DFT results

Task: estimate the HSE06 on r2SCAN geometries result for an O atom (bonded to 2 In, 1 Ga and 1 Zn at 1.88 to 2.27 Å) in In-Ga-Zn oxide (amorphous, 3:1:2 metal atomic ratio) (defect-free quenched configuration #4) (remark: such values missed their lab check; a learned potential made the glass; the sign means little, as η is near 1).
Answer: ¹⁷O quadrupole coupling C_Q (eQV_zz/h) -2.33 MHz

Task: estimate the HSE06 on r2SCAN geometries result for an O atom (bonded to 2 In, 1 Ga and 1 Zn at 1.85 to 2.13 Å) in non-crystalline InGaZnO₄ (defect-free quenched configuration #6) (remark: such values missed their lab check; a learned potential made the glass).
Answer: ¹⁷O quadrupole coupling C_Q (eQV_zz/h) 1.44 MHz

Q: What does DFT-r2SCAN give for an O atom (bonded to 3 Ga; 2.60 Å from the defect) at an O vacancy holding one H (charge +1; as H on metal; the missing O was bonded to 2 Ga and 1 Zn; nearest metals Ga at 1.9 Å, Ga at 2.0 Å, Ga at 3.2 Å, Ga at 3.3 Å and Zn at 3.5 Å) in amorphous Ga-Zn oxide (Ga:Zn = 5:1) (remark: such values missed their lab check; a learned potential made the glass)?
A: The ¹⁷O quadrupole coupling C_Q (eQV_zz/h) is 5.80 MHz and the quadrupolar asymmetry parameter η_Q is 0.31.

Task: estimate the LAK on r2SCAN geometries result for an O atom (bonded to 3 In; 3.78 Å from the defect) at an O vacancy holding one H (charge -1; as H on metal; the missing O was bonded to 4 In; nearest metals In at 2.2 Å, In at 2.2 Å, In at 2.2 Å, In at 2.3 Å and In at 3.6 Å) in amorphous In-Ga-Zn oxide (In:Ga:Zn = 10:1:1) (remark: such values missed their lab check; a learned potential made the glass; it may ionize in a larger cell; metals trap two of the electrons, and in HSE06 such forms are almost never as stable as charge +1).
Answer: ¹⁷O quadrupole coupling C_Q (eQV_zz/h) 3.95 MHz

Q: What does r2SCAN with semicore states give for an O atom (bonded to 2 In and 2 Zn at 1.90 to 2.51 Å) in In-Ga-Zn oxide (amorphous, 1:1:4 metal atomic ratio) (defect-free quenched configuration #2) (remark: such values missed their lab check; a learned potential made the glass; the sign means little, as η is near 1)?
A: The ¹⁷O quadrupole coupling C_Q (eQV_zz/h) is -2.59 MHz.

Task: estimate the r2SCAN with semicore states result for an O atom (bonded to 1 In and 3 Zn at 1.92 to 2.13 Å) in amorphous In-Ga-Zn oxide (In:Ga:Zn = 2:1:1) (defect-free, quenched sample 7) (remark: such values missed their lab check; a learned potential made the glass).
Answer: ¹⁷O quadrupole coupling C_Q (eQV_zz/h) -2.64 MHz

Task: estimate the DFT-r2SCAN result for an O atom (bonded to 2 In and 1 Ga; 2.99 Å from the defect) at an O vacancy holding two H (charge +2; as one H on metal and a hydroxyl; the missing O was bonded to 1 In and 2 Ga; nearest metals Ga at 1.8 Å, Ga at 1.9 Å, In at 2.4 Å, Ga at 3.4 Å and In at 3.8 Å) in amorphous InGaO_x (In/Ga = 1/1) (remark: such values missed their lab check; a learned potential made the glass).
Answer: ¹⁷O quadrupole coupling C_Q (eQV_zz/h) 5.62 MHz and quadrupolar asymmetry parameter η_Q 0.31

Task: estimate the HSE06 on r2SCAN geometries result for an O atom (bonded to 1 In and 2 Zn; 2.73 Å from the defect) at interstitial H (charge -1; as H on metal; nearest metals Ga at 1.6 Å, Zn at 2.1 Å, Ga at 2.6 Å, Zn at 2.7 Å and Ga at 3.1 Å) in In-Ga-Zn oxide (amorphous, 1:1:2 metal atomic ratio) (remark: such values missed their lab check; a learned potential made the glass; usually not the lowest form at this charge).
Answer: ¹⁷O quadrupole coupling C_Q (eQV_zz/h) 5.34 MHz

Task: estimate the HSE06 on r2SCAN geometries result for an O atom (bonded to 3 Ga; 2.90 Å from the defect) at an O vacancy holding one H (charge +1; as H on metal; the missing O was bonded to 3 Ga; nearest metals Ga at 1.8 Å, Ga at 2.0 Å, Ga at 2.1 Å, Ga at 2.8 Å and Ga at 3.4 Å) in In-Ga-Zn oxide (amorphous, 1:4:1 metal atomic ratio) (remark: such values missed their lab check; a learned potential made the glass).
Answer: ¹⁷O quadrupole coupling C_Q (eQV_zz/h) 6.35 MHz

Q: What does DFT-r2SCAN give for an O atom (bonded to 2 In and 2 Zn at 2.01 to 2.32 Å) in amorphous InZnO_x (In/Zn = 2/1) (defect-free quenched configuration #1) (remark: such values missed their lab check; a learned potential made the glass)?
A: The ¹⁷O quadrupole coupling C_Q (eQV_zz/h) is 2.63 MHz and the quadrupolar asymmetry parameter η_Q is 0.61.

Task: estimate the LAK on r2SCAN geometries result for an O atom (bonded to 3 Ga at 1.83 to 1.98 Å) (the higher in coupling of 2 such) in amorphous GaZnO_x (Ga/Zn = 2/1) (defect-free quenched configuration #2) (remark: such values missed their lab check; a learned potential made the glass).
Answer: ¹⁷O quadrupole coupling C_Q (eQV_zz/h) 5.34 MHz

Task: estimate the HSE06 on r2SCAN geometries result for an O atom (bonded to 2 In and 2 Zn; to 1 In and 2 Zn without the defect; 3.45 Å from the defect) at an O vacancy (charge +2; the missing O was bonded to 1 Ga and 2 Zn; nearest metals Zn at 2.4 Å, Ga at 2.5 Å, Zn at 2.7 Å, Zn at 3.0 Å and Zn at 3.4 Å) in In-Ga-Zn oxide (amorphous, 5:1:3 metal atomic ratio) (remark: such values missed their lab check; a learned potential made the glass; includes a lasting rearrangement of the glass).
Answer: ¹⁷O quadrupole coupling C_Q (eQV_zz/h) -2.70 MHz

Task: estimate the r2SCAN with semicore states result for an O atom (bonded to 2 In and 2 Zn at 1.95 to 2.40 Å) in In-Ga-Zn oxide (amorphous, 5:1:6 metal atomic ratio) (defect-free quenched configuration #1) (remark: such values missed their lab check; a learned potential made the glass).
Answer: ¹⁷O quadrupole coupling C_Q (eQV_zz/h) 4.18 MHz

Task: estimate the DFT-r2SCAN result for an O atom (bonded to 4 In; 2.99 Å from the defect) at an O vacancy holding two H (charge +2; as one H on metal and a hydroxyl; the missing O was bonded to 2 In and 2 Ga; nearest metals Ga at 2.0 Å, In at 2.2 Å, Ga at 2.2 Å, In at 2.7 Å and Ga at 3.4 Å) in amorphous In-Ga oxide (In:Ga = 3:1) (remark: such values missed their lab check; a learned potential made the glass; the sign means little, as η is near 1).
Answer: ¹⁷O quadrupole coupling C_Q (eQV_zz/h) 1.42 MHz and quadrupolar asymmetry parameter η_Q 0.92

Q: What does LAK on r2SCAN geometries give for an O atom (bonded to 2 In and 1 Ga; 3.50 Å from the defect) at interstitial H (charge +1; as a hydroxyl; nearest metals In at 2.7 Å, Ga at 2.9 Å, In at 2.9 Å, Ga at 3.2 Å and Ga at 3.3 Å) in amorphous In-Ga-Zn oxide (In:Ga:Zn = 1:2:1) (remark: such values missed their lab check; a learned potential made the glass; includes a lasting rearrangement of the glass)?
A: The ¹⁷O quadrupole coupling C_Q (eQV_zz/h) is -4.05 MHz.

Task: estimate the LAK on r2SCAN geometries result for an O atom (bonded to 3 Ga at 1.86 to 1.98 Å) in amorphous In-Ga-Zn oxide (In:Ga:Zn = 2:2:1) (defect-free, quenched sample 8) (remark: such values missed their lab check; a learned potential made the glass).
Answer: ¹⁷O quadrupole coupling C_Q (eQV_zz/h) 4.30 MHz

Task: estimate the LAK on r2SCAN geometries result for an O atom (bonded to 2 In and 1 Ga; 2.76 Å from the defect) at an O vacancy holding one H (charge -1; as H on metal; the missing O was bonded to 2 In and 1 Ga; nearest metals In at 1.9 Å, In at 2.1 Å, Ga at 2.9 Å, In at 3.1 Å and Ga at 3.2 Å) in amorphous In-Ga-Zn oxide (In:Ga:Zn = 4:2:3) (remark: such values missed their lab check; a learned potential made the glass; it may ionize in a larger cell; metals trap two of the electrons, and in HSE06 such forms are almost never as stable as charge +1; includes a lasting rearrangement of the glass).
Answer: ¹⁷O quadrupole coupling C_Q (eQV_zz/h) 4.17 MHz

Task: estimate the r2SCAN with semicore states result for an O atom (bonded to 2 In and 1 Ga at 1.84 to 2.12 Å) in In-Ga-Zn oxide (amorphous, 3:2:1 metal atomic ratio) (defect-free quenched configuration #1) (remark: such values missed their lab check; a learned potential made the glass).
Answer: ¹⁷O quadrupole coupling C_Q (eQV_zz/h) 5.27 MHz

Q: What does DFT-r2SCAN give for an O atom (bonded to 2 In and 1 Ga; 3.73 Å from the defect) at interstitial H (charge +1; as a hydroxyl; nearest metals Ga at 2.5 Å, In at 2.6 Å, In at 2.6 Å, In at 2.9 Å and In at 2.9 Å) in amorphous In-Ga oxide (In:Ga = 1:2) (remark: such values missed their lab check; a learned potential made the glass; includes a lasting rearrangement of the glass)?
A: The ¹⁷O quadrupole coupling C_Q (eQV_zz/h) is 4.81 MHz and the quadrupolar asymmetry parameter η_Q is 0.29.

Task: estimate the HSE06 on r2SCAN geometries result for an O atom (bonded to 1 In and 3 Zn; 3.76 Å from the defect) at an O vacancy (charge +2; the missing O was bonded to 3 In and 1 Zn; nearest metals In at 2.0 Å, In at 2.2 Å, In at 2.6 Å, Zn at 2.8 Å and Zn at 2.9 Å) in amorphous In-Zn oxide (In:Zn = 1:3) (remark: such values missed their lab check; a learned potential made the glass; includes a lasting rearrangement of the glass).
Answer: ¹⁷O quadrupole coupling C_Q (eQV_zz/h) -2.92 MHz

Q: What does HSE06 on r2SCAN geometries give for an O atom (bonded to 4 Zn at 1.93 to 2.22 Å) in amorphous Ga-Zn oxide (Ga:Zn = 1:2) (defect-free, quenched sample 1) (remark: such values missed their lab check; a learned potential made the glass)?
A: The ¹⁷O quadrupole coupling C_Q (eQV_zz/h) is 3.42 MHz.

Q: What does HSE06 on r2SCAN geometries give for an O atom (bonded to 3 In at 2.12 to 2.17 Å) in non-crystalline In₂O₃ (defect-free quenched configuration #3) (remark: such values missed their lab check; a learned potential made the glass)?
A: The ¹⁷O quadrupole coupling C_Q (eQV_zz/h) is 4.32 MHz.